Calculated properties

When MgYPdRh [F-43m] is calculated with r²SCAN, the heat of formation is -0.76 eV/atom.
When tetragonal ZrTiPt$_2$Si$_2$ [P-4m2] (-2.4% biaxial strain in (100), no Poisson relaxation) is calculated with GGA-PBEsol (remark: doubtful), the static dielectric constant κ is 21.1.
When tetragonal MgMoAu$_2$ [P4/mmm] is calculated with TM (remark: doubtful), the electronic DOS in a window of about ±0.2 eV centered on the Fermi energy is 0.513 states/eV per atom.
When monoclinic AuNO$_2$F$_6$ [P2/m] (under 0.5 GPa) is calculated with HSE06+D3(BJ), the lowest zone-centre optic mode frequency (negative when imaginary) is 34.99 cm^-1.
When α-SnSe [Pnma] is calculated with HSE (remark: doubtful: it includes the strain energy of another functional's geometry), the heat of formation is -0.44 eV/atom. When it is measured, the formation enthalpy is -21.7 kcal/mol (298 K, hot-zone calorimetry).
We ran r²SCAN on CsKZrF6 [P312] and found that its atomic volume is 23.2 Å^3/atom.
When monoclinic LiVF$_6$ [C2/m] is calculated with r²SCAN, the lowest zone-centre optic mode frequency (negative when imaginary) is -34.94 cm^-1, the average ε$_∞$ is 2.427 and the n$_{avg}$ (long-wavelength limit, mean over directions) is 1.558.
When cubic MgTiRhTl [F-43m] is calculated with HSE, the atomic volume is 16.8 Å^3/atom.